First-principles data

With hybrid DFT (HSE06), we obtain for YbPb3 (space group Pm-3m) a calculated bandgap energy of 0.0 eV. When YbPb3 (Pm-3m) is measured, the band gap is 0 eV (L1_2, a metal, no gap).